crystal	system	method	remark	result
low-density amorphous InGaZnO₄ (5.24 g/cm³)	O atom (bonded to 1 In, 1 Ga and 1 Zn; 2.90 Å from the defect) at interstitial H (charge -1; as H on metal; nearest metals Zn at 1.6 Å, Zn at 1.7 Å, In at 3.3 Å, Zn at 3.4 Å and Zn at 3.4 Å)	r2SCAN	not checked against measurements; a learned potential made the glass; usually not the lowest form at this charge; without the cell's charged background, about 0.2 eV higher per unit of positive charge; with the core hole its sign may differ	initial-state O 1s binding energy relative to the average for oxygen in the defect-free film 0.19 eV; initial-state oxygen 1s core-electron binding energy minus that of the same atom without the defect -0.20 eV
dried amorphous SiO2, with strained, exposed Si and 1.4 free OH per nm²	reaction PH3 → PH2* + H* (opening one of the surface's Si-O bonds), 1.45 nm² cell, gas at 10 Pa	transition-state theory on HSE06-D3(BJ)//r2SCAN+rVV10	r2SCAN+rVV10 missed its lab check on sticking probabilities; one patch of a glass that a learned potential made; the slab has a lower form; with estimated vibrations	log10 of the surface reaction rate constant relative to the adsorbed state, k in s⁻¹, T = 250 °C 3.6
hydroxylated monoclinic HfO₂(001) slab carrying 7.6 bridging OH groups per square nanometer	band of the bend of OH bonded to two Hf (the 2nd highest in wavenumber of 3 such; one mode per cell) at the reacting site after the step O-H* + SiMe3(NMe2) → O-SiMe3* + HNMe2, in-plane cell area of 1.1 nm²	PBEsol	not checked against measurements; the product may have lower forms	absolute IR intensity A per cell (E-field perpendicular to the surface) 0.0 km/mol
thermal atomic layer deposition of Ru on Ru(0001) from Ru₃(CO)₁₂ and H₂, with Ru₃(CO)₁₂ dosed first	doses: 10 Pa for 2 s then 100 Pa for 10 s, with 5 s purges	a mean-field microkinetic model on optB88-vdW//rev-vdW-DF2 (worse than guessing on published processes)	this model missed its lab check; the model has no sink for the precursor's carbon, so any that stays limits growth; unlimited, CVD-like growth from an endless supply of gas	net growth per cycle of ruthenium at a deposition temperature of 100 °C 2.2 atoms/nm²